Relaxed structures from a DFT study of a neutral C atom on As's site in clean InAs(001)-β2(2×4)

They can include metastable forms and reference structures, such as a clean host or a free molecule. Learned potentials proposed many of the starting structures, and made any amorphous part.

A slab (As87CH24In76, net moment 1 μB), relaxed in r2SCAN+rVV10 with the first 56 atoms held:
188
Lattice="17.2042 0 0 0 17.2042 0 0 0 27.5" pbc="T T F"
H 0.987 0 6
H 3.314 0 6
H 7.615 0 6
H 9.589 0 6
H 11.916 0 6
H 16.217 0 6
H 3.314 4.301 6
H 5.288 4.301 6
H 7.615 4.301 6
H 11.916 4.301 6
H 13.89 4.301 6
H 16.217 4.301 6
H 0.987 8.602 6
H 3.314 8.602 6
H 7.615 8.602 6
H 9.589 8.602 6
H 11.916 8.602 6
H 16.217 8.602 6
H 3.314 12.903 6
H 5.288 12.903 6
H 7.615 12.903 6
H 11.916 12.903 6
H 13.89 12.903 6
H 16.217 12.903 6
As 2.15 0 6.994
As 6.452 0 6.994
As 10.753 0 6.994
As 15.054 0 6.994
As 2.15 4.301 6.994
As 6.452 4.301 6.994
As 10.753 4.301 6.994
As 15.054 4.301 6.994
As 2.15 8.602 6.994
As 6.452 8.602 6.994
As 10.753 8.602 6.994
As 15.054 8.602 6.994
As 2.15 12.903 6.994
As 6.452 12.903 6.994
As 10.753 12.903 6.994
As 15.054 12.903 6.994
In 2.15 2.15 8.514
In 6.452 2.15 8.514
In 10.753 2.15 8.514
In 15.054 2.15 8.514
In 2.15 6.452 8.514
In 6.452 6.452 8.514
In 10.753 6.452 8.514
In 15.054 6.452 8.514
In 2.15 10.753 8.514
In 6.452 10.753 8.514
In 10.753 10.753 8.514
In 15.054 10.753 8.514
In 2.15 15.054 8.514
In 6.452 15.054 8.514
In 10.753 15.054 8.514
In 15.054 15.054 8.514
As 4.317 2.101 10.046
As 12.927 2.096 10.04
As 0.022 6.427 10.027
As 8.622 6.419 10.021
As 4.325 6.503 10.018
As 12.925 6.506 10.026
As 4.318 10.707 10.047
As 12.927 10.696 10.041
As 0.022 15.029 10.028
As 8.621 15.016 10.021
As 4.325 15.11 10.019
As 12.925 15.11 10.025
As 0.017 2.189 10.052
As 8.636 2.191 10.058
As 0.018 10.761 10.051
As 8.637 10.758 10.06
In 4.355 4.32 11.486
In 12.967 4.304 11.486
In 4.356 12.926 11.487
In 12.97 12.91 11.472
In 0.052 17.201 11.542
In 8.673 17.186 11.525
In 0.085 4.327 11.594
In 8.761 4.335 11.602
In 0.036 8.577 11.568
In 4.43 8.586 11.613
In 8.711 8.56 11.563
In 13.021 8.596 11.636
In 0.117 12.904 11.565
In 8.743 12.907 11.576
In 4.413 17.19 11.622
In 13.036 17.197 11.627
As 6.525 4.298 12.993
As 15.093 4.391 13.043
As 6.524 12.894 12.994
As 15.121 12.934 13.009
As 2.246 4.343 13.057
As 10.906 4.391 13.102
As 10.851 8.467 13.139
As 2.227 8.56 13.072
As 6.577 8.596 13.119
As 10.891 12.947 13.074
As 2.25 12.975 13.067
As 10.824 17.141 13.077
As 2.213 17.159 13.089
As 6.566 17.202 13.115
As 15.142 8.521 13.18
As 15.169 17.174 13.155
In 2.271 2.169 14.508
In 10.801 2.168 14.465
In 15.115 2.23 14.522
In 10.805 10.732 14.459
In 2.307 10.78 14.477
In 15.123 10.787 14.514
In 6.54 2.196 14.57
In 6.589 6.398 14.567
In 6.553 10.791 14.574
In 6.532 15.001 14.555
In 2.138 6.43 14.66
In 2.135 15.047 14.706
In 10.933 15.032 14.697
In 15.135 14.986 14.659
In 14.861 6.392 14.802
In 11.22 6.383 14.865
As 0.154 10.839 15.931
As 0.125 2.249 15.966
As 12.917 2.289 15.957
As 8.794 6.351 16.037
As 12.929 10.705 15.973
As 4.384 2.224 16.07
As 8.696 2.242 16.055
As 4.391 6.376 16.062
As 4.397 10.825 16.075
As 8.71 10.815 16.066
As 4.381 14.983 16.089
As 8.687 14.963 16.077
C 13.073 6.393 16.152
As 17.157 6.402 16.205
As 13.071 15.039 16.309
As 17.198 15.049 16.32
In 13.051 8.344 17.209
In 8.706 0.01 17.413
In 13.203 4.514 17.411
In 4.374 8.594 17.44
In 8.725 8.565 17.419
In 4.343 0.008 17.456
In 17.177 8.721 17.459
In 13.269 0.241 17.552
In 16.957 0.221 17.575
In 17.119 4.206 17.725
In 4.455 4.305 17.711
In 8.644 4.317 17.715
In 13.064 12.713 17.701
In 17.177 12.755 17.725
In 4.464 12.902 17.722
In 8.615 12.887 17.712
As 15.027 9.476 18.803
As 2.091 0.027 18.896
As 6.538 0.013 18.857
As 10.951 0.015 18.851
As 2.157 8.615 18.932
As 6.553 8.597 18.857
As 10.972 8.552 18.866
As 15.027 3.578 19.2
As 2.244 4.287 19.247
As 10.911 4.317 19.156
As 15.114 11.851 19.211
As 15.096 1.078 19.275
As 2.256 12.898 19.272
As 10.821 12.891 19.259
As 6.544 4.296 19.383
As 6.547 12.898 19.412
In 10.22 2.04 20.318
In 10.172 6.547 20.334
In 10.218 10.56 20.346
In 2.912 1.995 20.395
In 2.907 6.576 20.383
In 2.934 10.613 20.414
In 2.89 15.235 20.368
In 10.202 15.235 20.357
In 6.557 1.903 20.686
In 6.551 6.695 20.674
In 6.569 10.481 20.689
In 6.558 15.324 20.68
As 4.48 1.237 22.303
As 8.668 1.279 22.255
As 4.472 7.343 22.291
As 8.647 7.326 22.27
As 4.494 9.826 22.313
As 8.668 9.808 22.269
As 4.467 15.96 22.284
As 8.649 16 22.277

A slab (As87CH24In76, net moment 1 μB), relaxed in r2SCAN+rVV10 with the first 56 atoms held:
188
Lattice="17.2042 0 0 0 17.2042 0 0 0 27.5" pbc="T T F"
H 0.987 0 6
H 3.314 0 6
H 7.615 0 6
H 9.589 0 6
H 11.916 0 6
H 16.217 0 6
H 3.314 4.301 6
H 5.288 4.301 6
H 7.615 4.301 6
H 11.916 4.301 6
H 13.89 4.301 6
H 16.217 4.301 6
H 0.987 8.602 6
H 3.314 8.602 6
H 7.615 8.602 6
H 9.589 8.602 6
H 11.916 8.602 6
H 16.217 8.602 6
H 3.314 12.903 6
H 5.288 12.903 6
H 7.615 12.903 6
H 11.916 12.903 6
H 13.89 12.903 6
H 16.217 12.903 6
As 2.15 0 6.994
As 6.452 0 6.994
As 10.753 0 6.994
As 15.054 0 6.994
As 2.15 4.301 6.994
As 6.452 4.301 6.994
As 10.753 4.301 6.994
As 15.054 4.301 6.994
As 2.15 8.602 6.994
As 6.452 8.602 6.994
As 10.753 8.602 6.994
As 15.054 8.602 6.994
As 2.15 12.903 6.994
As 6.452 12.903 6.994
As 10.753 12.903 6.994
As 15.054 12.903 6.994
In 2.15 2.15 8.514
In 6.452 2.15 8.514
In 10.753 2.15 8.514
In 15.054 2.15 8.514
In 2.15 6.452 8.514
In 6.452 6.452 8.514
In 10.753 6.452 8.514
In 15.054 6.452 8.514
In 2.15 10.753 8.514
In 6.452 10.753 8.514
In 10.753 10.753 8.514
In 15.054 10.753 8.514
In 2.15 15.054 8.514
In 6.452 15.054 8.514
In 10.753 15.054 8.514
In 15.054 15.054 8.514
As 4.317 2.103 10.044
As 12.927 2.097 10.038
As 0.022 2.173 10.04
As 8.629 2.181 10.043
As 0.019 6.449 10.04
As 8.628 6.445 10.035
As 4.324 6.505 10.021
As 12.925 6.511 10.025
As 4.317 10.703 10.045
As 12.927 10.699 10.043
As 0.021 10.771 10.042
As 8.633 10.778 10.049
As 0.017 15.005 10.039
As 8.627 14.997 10.034
As 4.324 15.104 10.021
As 12.924 15.111 10.023
In 4.353 4.319 11.487
In 12.971 4.311 11.471
In 4.355 12.917 11.487
In 12.963 12.919 11.482
In 0.056 17.188 11.534
In 8.672 17.181 11.515
In 0.119 4.315 11.558
In 8.741 4.324 11.568
In 0.028 8.616 11.582
In 4.422 8.589 11.619
In 8.714 8.609 11.57
In 13.033 8.59 11.638
In 0.09 12.882 11.598
In 8.772 12.891 11.611
In 4.421 17.189 11.613
In 13.039 17.197 11.623
As 6.523 4.3 12.988
As 15.125 4.335 12.995
As 6.527 12.896 12.99
As 15.09 12.867 13.045
As 2.248 4.347 13.066
As 10.886 4.343 13.061
As 2.22 8.55 13.086
As 6.574 8.597 13.118
As 10.861 8.61 13.14
As 10.915 12.885 13.117
As 2.248 12.956 13.065
As 2.221 17.163 13.076
As 6.57 17.199 13.111
As 10.823 17.166 13.065
As 15.174 17.177 13.147
As 15.139 8.637 13.204
In 2.284 2.167 14.504
In 10.801 2.165 14.5
In 15.143 2.216 14.539
In 2.249 10.771 14.495
In 6.54 2.195 14.557
In 6.545 6.399 14.564
In 15.114 6.405 14.623
In 6.585 10.795 14.569
In 6.544 14.999 14.557
In 10.925 15.033 14.636
In 15.122 14.967 14.614
In 2.15 6.425 14.688
In 10.938 6.436 14.66
In 11.125 10.765 14.698
In 14.792 10.826 14.721
In 2.154 15.044 14.676
As 0.04 10.816 15.895
C 12.931 10.782 15.943
As 0.144 2.22 15.98
As 12.944 2.204 15.978
As 4.392 10.818 16.05
As 8.783 10.833 16.02
As 4.395 2.218 16.07
As 8.689 2.231 16.061
As 4.387 6.369 16.085
As 8.703 6.37 16.075
As 4.386 14.975 16.081
As 8.701 14.952 16.068
As 13.05 14.985 16.247
As 17.202 6.395 16.267
As 13.058 6.478 16.273
As 0.004 15.028 16.263
In 13.12 9.004 17.245
In 12.935 12.515 17.332
In 4.364 8.604 17.44
In 8.714 8.623 17.415
In 4.366 17.201 17.448
In 8.719 17.194 17.408
In 17.079 8.751 17.502
In 13.292 0.127 17.551
In 17.001 0.158 17.556
In 13.18 4.185 17.718
In 4.465 4.29 17.724
In 8.636 4.299 17.716
In 0.122 12.758 17.671
In 4.48 12.885 17.704
In 8.62 12.862 17.702
In 17.112 4.156 17.75
As 10.965 0.014 18.848
As 10.978 8.627 18.828
As 2.12 0.017 18.892
As 2.129 8.601 18.909
As 6.544 8.601 18.855
As 15.083 11.875 18.869
As 6.554 17.201 18.857
As 15.051 9.496 19.047
As 10.856 4.278 19.234
As 10.868 12.848 19.176
As 15.142 0.882 19.295
As 2.25 4.276 19.255
As 2.298 12.882 19.29
As 15.134 3.377 19.352
As 6.555 4.279 19.403
As 6.548 12.879 19.397
In 10.23 6.613 20.308
In 10.174 10.581 20.337
In 10.233 15.178 20.285
In 2.922 1.987 20.401
In 10.202 1.979 20.378
In 2.909 6.581 20.372
In 2.93 10.566 20.411
In 2.911 15.233 20.369
In 6.57 1.871 20.699
In 6.567 6.696 20.668
In 6.557 10.477 20.696
In 6.564 15.292 20.666
As 8.675 7.349 22.242
As 8.681 15.898 22.237
As 4.488 1.222 22.309
As 8.659 1.177 22.29
As 4.481 7.329 22.284
As 4.488 9.811 22.322
As 8.654 9.83 22.284
As 4.487 15.944 22.288

A slab (As87CH24In76, net moment 1 μB), relaxed in r2SCAN+rVV10 with the first 56 atoms held:
188
Lattice="17.2042 0 0 0 17.2042 0 0 0 27.5" pbc="T T F"
H 0.987 0 6
H 3.314 0 6
H 7.615 0 6
H 9.589 0 6
H 11.916 0 6
H 16.217 0 6
H 3.314 4.301 6
H 5.288 4.301 6
H 7.615 4.301 6
H 11.916 4.301 6
H 13.89 4.301 6
H 16.217 4.301 6
H 0.987 8.602 6
H 3.314 8.602 6
H 7.615 8.602 6
H 9.589 8.602 6
H 11.916 8.602 6
H 16.217 8.602 6
H 3.314 12.903 6
H 5.288 12.903 6
H 7.615 12.903 6
H 11.916 12.903 6
H 13.89 12.903 6
H 16.217 12.903 6
As 2.15 0 6.994
As 6.452 0 6.994
As 10.753 0 6.994
As 15.054 0 6.994
As 2.15 4.301 6.994
As 6.452 4.301 6.994
As 10.753 4.301 6.994
As 15.054 4.301 6.994
As 2.15 8.602 6.994
As 6.452 8.602 6.994
As 10.753 8.602 6.994
As 15.054 8.602 6.994
As 2.15 12.903 6.994
As 6.452 12.903 6.994
As 10.753 12.903 6.994
As 15.054 12.903 6.994
In 2.15 2.15 8.514
In 6.452 2.15 8.514
In 10.753 2.15 8.514
In 15.054 2.15 8.514
In 2.15 6.452 8.514
In 6.452 6.452 8.514
In 10.753 6.452 8.514
In 15.054 6.452 8.514
In 2.15 10.753 8.514
In 6.452 10.753 8.514
In 10.753 10.753 8.514
In 15.054 10.753 8.514
In 2.15 15.054 8.514
In 6.452 15.054 8.514
In 10.753 15.054 8.514
In 15.054 15.054 8.514
As 4.315 2.114 10.038
As 12.925 2.101 10.031
As 0.019 2.169 10.03
As 8.629 2.181 10.037
As 0.02 6.439 10.014
As 8.609 6.506 10.031
As 12.923 6.506 10.014
As 4.338 6.572 10.035
As 12.924 10.702 10.029
As 0.02 10.765 10.029
As 0.019 15.035 10.016
As 8.619 15.023 10.012
As 4.323 15.096 10.013
As 12.924 15.108 10.017
As 4.331 10.642 10.06
As 8.618 10.703 10.056
In 12.948 4.312 11.474
In 4.364 4.356 11.453
In 8.687 4.353 11.531
In 4.365 12.886 11.455
In 8.685 12.883 11.533
In 12.947 12.91 11.473
In 0.048 17.197 11.542
In 8.66 17.188 11.524
In 0.106 4.313 11.552
In 0.098 8.594 11.553
In 12.969 8.596 11.621
In 0.106 12.906 11.552
In 4.407 17.19 11.598
In 13.02 17.198 11.617
In 8.349 8.587 11.727
In 4.71 8.589 11.764
As 15.109 4.339 12.978
As 2.247 4.374 13.031
As 6.505 4.41 12.982
As 10.846 4.373 13.029
As 2.312 8.553 13.021
C 6.539 8.595 13.027
As 10.725 8.552 13.029
As 6.505 12.788 12.984
As 2.246 12.933 13.032
As 10.846 12.928 13.029
As 15.109 12.931 12.977
As 15.152 8.577 13.103
As 2.211 17.159 13.065
As 6.552 17.201 13.098
As 10.815 17.158 13.064
As 15.154 17.179 13.132
In 6.528 6.757 14.282
In 6.526 10.432 14.284
In 2.263 2.188 14.461
In 10.776 2.186 14.461
In 15.123 2.222 14.524
In 6.521 2.253 14.502
In 2.282 10.741 14.478
In 10.764 10.741 14.483
In 15.124 10.807 14.519
In 6.522 14.944 14.497
In 15.126 6.4 14.62
In 2.131 15.018 14.648
In 10.91 15.014 14.646
In 15.125 14.983 14.625
In 2.153 6.469 14.66
In 10.895 6.464 14.664
As 0.128 2.231 15.944
As 12.914 2.215 15.943
As 0.131 10.82 15.94
As 4.456 10.777 15.943
As 8.591 10.788 15.945
As 12.917 10.804 15.943
As 4.38 2.232 16.013
As 8.663 2.243 16.014
As 4.445 6.419 15.953
As 8.604 6.41 15.954
As 4.376 14.965 16.024
As 8.668 14.956 16.025
As 0.003 6.425 16.246
As 13.047 6.427 16.246
As 13.045 15.015 16.248
As -0.001 15.012 16.251
In 4.347 0 17.378
In 8.698 0 17.365
In 4.332 8.601 17.385
In 8.714 8.601 17.375
In 13.264 0.153 17.519
In 16.986 0.159 17.51
In 13.272 8.755 17.537
In 16.981 8.763 17.524
In 4.47 4.348 17.613
In 8.577 4.348 17.624
In 4.472 12.846 17.613
In 8.576 12.847 17.624
In 13.153 4.166 17.702
In 17.098 4.173 17.712
In 13.156 12.751 17.705
In 17.097 12.754 17.714
As 2.108 0.011 18.823
As 6.526 0.003 18.797
As 10.932 0.012 18.819
As 2.102 8.613 18.844
As 6.525 8.604 18.804
As 10.94 8.614 18.841
As 2.258 4.304 19.159
As 10.793 4.305 19.162
As 2.26 12.868 19.158
As 10.792 12.87 19.162
As 15.127 0.888 19.252
As 15.122 3.381 19.319
As 6.521 4.304 19.338
As 15.13 9.488 19.274
As 15.123 11.984 19.332
As 6.521 12.877 19.339
In 2.902 2.002 20.307
In 10.145 2.002 20.307
In 2.878 6.606 20.313
In 10.169 6.607 20.314
In 2.895 10.589 20.342
In 10.151 10.589 20.342
In 2.886 15.193 20.276
In 10.161 15.194 20.277
In 6.524 1.891 20.627
In 6.525 6.712 20.628
In 6.523 10.476 20.648
In 6.524 15.298 20.607
As 4.442 1.225 22.231
As 8.605 1.223 22.231
As 4.438 7.343 22.239
As 8.611 7.346 22.241
As 4.435 15.948 22.207
As 8.612 15.945 22.209
As 4.444 9.825 22.262
As 8.603 9.827 22.263

A slab (As87CH24In76, net moment 1 μB), relaxed in r2SCAN+rVV10 with the first 56 atoms held:
188
Lattice="17.2042 0 0 0 17.2042 0 0 0 27.5" pbc="T T F"
H 0.987 0 6
H 3.314 0 6
H 7.615 0 6
H 9.589 0 6
H 11.916 0 6
H 16.217 0 6
H 3.314 4.301 6
H 5.288 4.301 6
H 7.615 4.301 6
H 11.916 4.301 6
H 13.89 4.301 6
H 16.217 4.301 6
H 0.987 8.602 6
H 3.314 8.602 6
H 7.615 8.602 6
H 9.589 8.602 6
H 11.916 8.602 6
H 16.217 8.602 6
H 3.314 12.903 6
H 5.288 12.903 6
H 7.615 12.903 6
H 11.916 12.903 6
H 13.89 12.903 6
H 16.217 12.903 6
As 2.15 0 6.994
As 6.452 0 6.994
As 10.753 0 6.994
As 15.054 0 6.994
As 2.15 4.301 6.994
As 6.452 4.301 6.994
As 10.753 4.301 6.994
As 15.054 4.301 6.994
As 2.15 8.602 6.994
As 6.452 8.602 6.994
As 10.753 8.602 6.994
As 15.054 8.602 6.994
As 2.15 12.903 6.994
As 6.452 12.903 6.994
As 10.753 12.903 6.994
As 15.054 12.903 6.994
In 2.15 2.15 8.514
In 6.452 2.15 8.514
In 10.753 2.15 8.514
In 15.054 2.15 8.514
In 2.15 6.452 8.514
In 6.452 6.452 8.514
In 10.753 6.452 8.514
In 15.054 6.452 8.514
In 2.15 10.753 8.514
In 6.452 10.753 8.514
In 10.753 10.753 8.514
In 15.054 10.753 8.514
In 2.15 15.054 8.514
In 6.452 15.054 8.514
In 10.753 15.054 8.514
In 15.054 15.054 8.514
As 4.315 2.109 10.038
As 12.924 2.106 10.029
As 0.02 2.171 10.03
As 8.628 2.176 10.036
As 0.02 6.438 10.014
As 4.324 6.502 10.011
As 8.635 6.505 10.04
As 12.911 6.563 10.036
As 4.316 10.711 10.036
As 0.019 10.771 10.028
As 0.02 15.035 10.017
As 8.62 15.014 10.015
As 4.322 15.101 10.013
As 12.923 15.098 10.018
As 12.913 10.649 10.051
As 8.646 10.692 10.067
In 12.929 4.339 11.441
In 4.349 4.322 11.49
In 8.733 4.348 11.524
In 17.194 8.597 11.546
In 4.348 12.921 11.493
In 8.743 12.874 11.536
In 12.927 12.881 11.451
In 0.043 17.198 11.541
In 8.669 17.182 11.522
In 0.086 4.312 11.553
In 4.457 8.59 11.606
In 0.086 12.909 11.557
In 4.402 17.19 11.605
In 13.01 17.197 11.611
In 8.999 8.574 11.735
In 12.69 8.594 11.783
As 6.524 4.322 12.967
As 2.227 4.36 13.04
As 10.86 4.443 13.037
As 15.09 4.353 12.968
As 2.21 8.561 13.035
C 10.829 8.576 13.021
As 6.526 12.88 12.968
As 15.09 12.921 12.975
As 2.226 12.953 13.045
As 6.649 8.601 13.053
As 15.04 8.583 13.072
As 10.865 12.831 13.061
As 2.207 17.16 13.07
As 6.553 17.202 13.094
As 10.812 17.158 13.071
As 15.148 17.18 13.126
In 10.8 10.432 14.249
In 10.774 2.225 14.444
In 10.886 6.781 14.369
In 2.259 2.178 14.482
In 6.522 2.211 14.529
In 15.116 2.232 14.505
In 6.535 6.438 14.542
In 2.261 10.762 14.478
In 6.544 10.764 14.547
In 15.096 10.788 14.52
In 6.523 14.99 14.525
In 15.094 6.426 14.609
In 10.91 14.972 14.628
In 15.118 14.979 14.613
In 2.125 6.451 14.656
In 2.123 15.034 14.673
As 0.115 2.235 15.944
As 12.908 2.216 15.924
As 0.112 10.823 15.936
As 8.754 10.8 15.949
As 12.851 10.779 15.88
As 4.374 2.229 16.035
As 8.676 2.244 16.02
As 4.366 6.385 16.041
As 8.749 6.407 15.957
As 4.379 10.819 16.032
As 4.369 14.974 16.047
As 8.682 14.959 16.032
As 12.953 6.472 16.139
As 17.183 6.433 16.234
As 13.039 15.019 16.236
As 17.186 15.025 16.26
In 4.337 0.003 17.408
In 8.718 0.002 17.374
In 4.335 8.604 17.423
In 8.702 8.606 17.371
In 13.256 0.161 17.509
In 16.969 0.174 17.523
In 13.274 8.75 17.48
In 16.975 8.765 17.521
In 13.124 4.221 17.623
In 8.652 4.349 17.632
In 13.121 12.727 17.647
In 8.646 12.853 17.637
In 17.086 4.186 17.702
In 4.439 4.309 17.683
In 17.074 12.759 17.71
In 4.437 12.891 17.685
As 2.091 0.014 18.849
As 6.537 0.007 18.798
As 10.943 0.016 18.834
As 6.533 8.607 18.815
As 10.948 8.619 18.827
As 2.089 8.615 18.86
As 15.103 0.937 19.244
As 2.223 4.294 19.209
As 10.832 4.308 19.195
As 15.105 9.477 19.25
As 2.218 12.886 19.21
As 10.826 12.88 19.203
As 15.08 3.433 19.275
As 6.554 4.311 19.323
As 15.08 11.97 19.29
As 6.549 12.879 19.328
In 2.889 1.995 20.343
In 10.17 2.007 20.326
In 2.87 6.607 20.329
In 10.182 6.623 20.311
In 10.167 10.581 20.343
In 2.873 15.206 20.314
In 10.182 15.203 20.302
In 2.884 10.594 20.358
In 6.545 1.9 20.623
In 6.535 6.707 20.633
In 6.546 15.3 20.606
In 6.534 10.488 20.652
As 4.468 1.229 22.237
As 8.616 1.235 22.241
As 4.447 7.348 22.24
As 8.619 7.347 22.242
As 4.461 15.951 22.215
As 8.622 15.957 22.222
As 4.453 9.83 22.262
As 8.611 9.828 22.264

A slab (As87CH24In76, net moment 1 μB), relaxed in r2SCAN+rVV10 with the first 56 atoms held:
188
Lattice="17.2042 0 0 0 17.2042 0 0 0 27.5" pbc="T T F"
H 0.987 0 6
H 3.314 0 6
H 7.615 0 6
H 9.589 0 6
H 11.916 0 6
H 16.217 0 6
H 3.314 4.301 6
H 5.288 4.301 6
H 7.615 4.301 6
H 11.916 4.301 6
H 13.89 4.301 6
H 16.217 4.301 6
H 0.987 8.602 6
H 3.314 8.602 6
H 7.615 8.602 6
H 9.589 8.602 6
H 11.916 8.602 6
H 16.217 8.602 6
H 3.314 12.903 6
H 5.288 12.903 6
H 7.615 12.903 6
H 11.916 12.903 6
H 13.89 12.903 6
H 16.217 12.903 6
As 2.15 0 6.994
As 6.452 0 6.994
As 10.753 0 6.994
As 15.054 0 6.994
As 2.15 4.301 6.994
As 6.452 4.301 6.994
As 10.753 4.301 6.994
As 15.054 4.301 6.994
As 2.15 8.602 6.994
As 6.452 8.602 6.994
As 10.753 8.602 6.994
As 15.054 8.602 6.994
As 2.15 12.903 6.994
As 6.452 12.903 6.994
As 10.753 12.903 6.994
As 15.054 12.903 6.994
In 2.15 2.15 8.514
In 6.452 2.15 8.514
In 10.753 2.15 8.514
In 15.054 2.15 8.514
In 2.15 6.452 8.514
In 6.452 6.452 8.514
In 10.753 6.452 8.514
In 15.054 6.452 8.514
In 2.15 10.753 8.514
In 6.452 10.753 8.514
In 10.753 10.753 8.514
In 15.054 10.753 8.514
In 2.15 15.054 8.514
In 6.452 15.054 8.514
In 10.753 15.054 8.514
In 15.054 15.054 8.514
As 12.924 2.1 10.03
As 0.021 2.167 10.03
As 0.021 6.437 10.015
As 4.339 6.415 10.041
As 8.607 6.364 10.034
As 12.923 6.508 10.015
As 4.314 10.698 10.036
As 12.925 10.698 10.032
As 0.019 10.767 10.031
As 8.63 10.765 10.036
As 0.02 15.04 10.016
As 8.62 15.037 10.011
As 4.322 15.111 10.011
As 12.923 15.114 10.017
As 4.332 2.184 10.066
As 8.616 2.23 10.059
In 8.637 0.014 11.505
In 12.899 4.311 11.473
In 8.638 8.551 11.504
In 0.1 12.911 11.547
In 4.338 12.92 11.473
In 12.956 12.913 11.464
In 4.42 0.022 11.571
In 0.152 4.31 11.55
In 4.418 8.548 11.569
In 0.055 8.593 11.551
In 13.007 8.594 11.623
In 8.716 12.918 11.553
In 0.056 17.199 11.55
In 13.008 17.202 11.623
In 4.68 4.316 11.695
In 8.375 4.313 11.74
As 15.109 4.334 12.946
C 6.515 4.305 12.955
As 2.327 4.357 13.001
As 10.75 4.354 12.985
As 6.506 12.901 12.967
As 15.108 12.936 12.98
As 2.23 12.954 13.045
As 10.866 12.95 13.042
As 6.546 0.097 13.097
As 2.225 8.535 13.06
As 6.545 8.503 13.095
As 10.797 8.534 13.059
As 15.151 8.571 13.128
As 2.225 17.179 13.061
As 10.797 17.176 13.059
As 15.152 17.183 13.128
In 6.516 2.517 14.277
In 6.517 6.091 14.278
In 2.273 2.203 14.481
In 10.759 2.203 14.474
In 15.12 2.229 14.513
In 6.517 10.747 14.502
In 2.264 10.756 14.466
In 10.774 10.753 14.465
In 15.121 10.813 14.523
In 6.519 15.055 14.495
In 15.122 6.371 14.615
In 15.123 14.994 14.625
In 2.145 6.396 14.666
In 10.89 6.39 14.658
In 10.908 15.048 14.651
In 2.133 15.052 14.653
As 0.121 2.23 15.941
As 12.912 2.214 15.937
As 4.447 2.263 15.946
As 8.59 2.272 15.945
As 0.125 10.82 15.945
As 12.914 10.802 15.946
As 4.437 6.337 15.958
As 8.603 6.328 15.957
As 4.381 10.815 16.017
As 8.657 10.825 16.014
As 4.378 14.987 16.028
As 8.663 14.977 16.025
As 13.044 6.408 16.241
As 17.197 6.407 16.248
As 13.045 15.024 16.251
As 17.2 15.021 16.253
In 4.381 0.048 17.341
In 8.658 0.046 17.326
In 4.379 8.558 17.343
In 8.662 8.558 17.328
In 13.256 0.16 17.525
In 16.986 0.165 17.518
In 13.259 8.741 17.526
In 16.986 8.75 17.517
In 4.432 4.297 17.642
In 8.609 4.297 17.65
In 13.151 4.154 17.707
In 17.091 4.16 17.72
In 13.147 12.756 17.7
In 17.098 12.762 17.71
In 4.443 12.899 17.66
In 8.6 12.899 17.667
As 2.135 0.036 18.791
As 6.524 0.012 18.81
As 10.898 0.036 18.785
As 2.133 8.593 18.793
As 6.524 8.596 18.809
As 10.903 8.594 18.789
As 2.234 4.287 19.195
As 10.811 4.287 19.196
As 2.234 12.889 19.193
As 10.811 12.889 19.194
As 15.123 0.884 19.258
As 15.117 3.377 19.329
As 6.519 4.289 19.337
As 15.125 9.485 19.254
As 15.119 11.978 19.313
As 6.519 12.891 19.35
In 2.895 1.993 20.334
In 10.145 1.994 20.331
In 2.878 6.602 20.304
In 10.163 6.603 20.302
In 2.898 10.576 20.307
In 10.142 10.576 20.306
In 2.882 15.225 20.274
In 10.159 15.225 20.273
In 6.521 1.896 20.647
In 6.522 6.69 20.626
In 6.521 10.482 20.643
In 6.522 15.307 20.623
As 4.435 7.348 22.229
As 8.608 7.347 22.23
As 4.436 9.829 22.244
As 8.607 9.827 22.244
As 4.429 15.944 22.22
As 8.615 15.946 22.221
As 4.441 1.22 22.252
As 8.601 1.222 22.253
